First-principles data

* SrAt2·2H2O (space group #15): HSE06 theoretical Eg 2.98 eV
* Co2Ti13 (space group #2): r2SCAN theoretical Eg 0.00 eV
* AlGaMgO4 (space group #91): HSE06 theoretical Eg 5.60 eV
* NiMn2Fe3P6O24 (space group #1): HSE06 theoretical Eg 1.36 eV
* SnCa3Cl2 (space group #71): HSE06 theoretical Eg 0.23 eV
* FeV(PO4)2 (space group P1): HSE06 theoretical Eg 2.11 eV
* PaBa2As3 (space group #12): HSE06 theoretical Eg 1.17 eV
* 6H-TcBaO3: HSE06 theoretical Eg 2.89 eV